DFT results

Within r2SCAN, monoclinic Ag₂TeI₆ (C2/m) is found to have a net spin moment of 0.0 μB per atom.